{"compound": "Hf4AlAs", "space_group": "I422, tetragonal", "method": "DFT (r2SCAN)", "formation energy [eV/atom]": -0.68}
{"compound": "Sb3Te2", "space_group": "P-3m1, trigonal", "method": "DFT-PBEsol", "formation energy [eV/atom]": -0.08}
{"compound": "hexagonal ErInO3", "method": "r2SCAN+rVV10", "formation energy [eV/atom]": -2.94}
{"compound": "CuAu6In2", "space_group": "P42/mnm, tetragonal", "method": "DFT (r2SCAN)", "formation energy [eV/atom]": -0.12}
{"compound": "Pr5Ge3O13", "space_group": "P63/m", "method": "hybrid DFT (HSE06)", "formation energy [eV/atom]": -2.72}
{"compound": "BaMg6Zn2", "space_group": "P4/mmm, tetragonal", "method": "DFT (r2SCAN)", "formation energy [eV/atom]": -0.10}
{"compound": "Sm16MoZn7Sb32", "space_group": "I-42m, tetragonal", "method": "r2SCAN+rVV10", "formation energy [eV/atom]": -0.83}
{"compound": "La2WO6", "space_group": "Pmn21", "method": "DFT (r2SCAN)", "formation energy [eV/atom]": -3.27, "experimental value": "La2WO6 (phase not stated): formation enthalpy = -2807 kJ/mol, or -3.233 eV/atom"}
{"compound": "ZnAlSbTe", "space_group": "R3m, rhombohedral", "method": "HSE06+D3", "formation energy [eV/atom]": -0.34}
{"compound": "Al7VSi8O28", "space_group": "P1, triclinic", "method": "DFT (r2SCAN)", "formation energy [eV/atom]": -3.10}
{"compound": "Dy2Cu12Ga5", "space_group": "R-3m, rhombohedral", "method": "DFT (r2SCAN)", "formation energy [eV/atom]": -0.24}
{"compound": "ZnAlPSe", "space_group": "R3m, rhombohedral", "method": "r2SCAN+rVV10", "formation energy [eV/atom]": -0.77}
{"compound": "Zr3AlN", "space_group": "Cmcm, orthorhombic", "method": "DFT-PBEsol", "formation energy [eV/atom]": -1.07}
{"compound": "Fe2GeO4", "space_group": "Fd-3m, cubic", "method": "hybrid DFT (HSE06)", "formation energy [eV/atom]": -1.68}
{"compound": "Y2Ni2Bi", "space_group": "Cmmm, orthorhombic", "method": "DFT (r2SCAN)", "formation energy [eV/atom]": -0.58}
{"compound": "In32PoSe32S15", "space_group": "Imm2", "method": "HSEsol", "formation energy [eV/atom]": -0.60}